First-principles data

When HgMg2S2Se (P3m1) is calculated with LDA, the calculated minimum direct band gap is 0.656 eV. We ran EV93 on Zn3PbTe4 (P-43m) (on the lattice of Cd3PbTe4) and found that its calculated minimum direct band gap is 1.203 eV. When Pb4STe3 (P4/mmm) (+2% [001] uniaxial strain) is calculated with HSE06, the calculated minimum direct band gap is 0.567 eV, the strain energy E_s is 4.300 meV atom⁻¹ and the longitudinal stress in uniaxial tension (+) or compression (−) is 2.030 GPa. When BaScAgSe3 (P21/m) (+1.6% (001) biaxial strain) is calculated with WC, the calculated minimum direct band gap is 0.751 eV. When BaSr3Hf4O12 (Amm2) is calculated with MN12-SX, the calculated minimum direct band gap is 5.646 eV. When Ga3AlPSb3 (Pmm2) is calculated with HSE12s+SOC, the calculated minimum direct band gap is 0.672 eV. When CuScSeTe (R3m) is calculated with r2SCAN, the calculated minimum direct band gap is 1.072 eV. We ran GFN1-xTB (tight binding) on 27R-SiC and found that its calculated minimum direct band gap is 3.066 eV. In the lab, SiC (cubic, F-43m) shows a smallest direct gap of 6.0 eV (300 K). We ran DD-r2SCANH on C16H8F6O6S2 (P-1) (pressure: 0.5 GPa) and found that its calculated minimum direct band gap is 4.101 eV. When Cd2Hg2S3Se (Pm) (-1.5% (010) biaxial strain) is calculated with HSE06, the calculated minimum direct band gap is 1.014 eV, the strain energy E_s is 3.471 meV atom⁻¹ and the ⟨σ_∥⟩ (tension positive) is -1.320 GPa. When 6H-ZnS (P63mc) (+2% biaxial strain in the (10-10) plane) is calculated with HSE06, the calculated minimum direct band gap is 3.092 eV, the strain energy E_s is 5.946 meV atom⁻¹ and the ⟨σ_∥⟩ (tension positive) is 2.635 GPa. Experiment gives unstrained ZnS (6H, P63mc) a band gap of 3.84 eV. When Al5BNP3As2 (Pm) (+1% (100) biaxial strain) is calculated with CAM-B3LYP, the calculated minimum direct band gap is 3.608 eV. We ran evGW@r2SCAN on SbGa3Se6 (P21/m) (lattice fixed to that of SbAs3Se6) and found that its calculated minimum direct band gap is 1.729 eV. When Cs2KYBr6 (Fm-3m) (+2.4% (001) biaxial strain) is calculated with PBEsol, the calculated minimum direct band gap is 4.196 eV. We ran LDA on H2Zn2O3 (P-3m1) and found that its calculated minimum direct band gap is 1.499 eV. When KNa2AgO2 (I4/mmm) is calculated with MS0, the calculated minimum direct band gap is 2.716 eV.